Calculated properties

With HSE, we obtain for ScAsTe in Pnma a calculated minimum direct band gap of 0.60 eV and a calculated band-gap energy (incl. SOC) of 0.46 eV. Calculations on Zr10In3Sb3 in P-62m with r²SCAN+rVV10 yield a modulus of rigidity (G) of 57 GPa and a tensile modulus of 146 GPa.